At the SCAN level, GeS2 [Ibam] (+1.2% biaxial strain in the (001) plane) shows a theoretical band gap of 2.2 eV. In experiments on unstrained GeS2 (phase not stated), the band gap is 3.4 eV.
According to DFT-PBE, Sr2OBr2 [Cmmm] (remark: doubtful) has a direction-averaged hole mass m_h (harmonic mean) of 1.468 mₑ.
According to DFT-PBE, As3PSn6 [#166] (remark: doubtful) has an average DOS within approximately ±0.2 eV of the Fermi level of 0.256 states/eV per atom.
According to rigid-ion Morse (force field), Mg3Zn2O5 [R-3m] (+1.5% uniaxial strain along [0001]) has a strain energy per atom of 1.817 meV/atom and a σ (uniaxial, tension positive) of 4.192 GPa.